Calculated properties

Task: estimate the LDA result for Y2Ge2Te5 (space group P-3m1) (remark: doubtful: it includes the strain energy of another functional's geometry).
Answer: heat of formation -0.73 eV per atom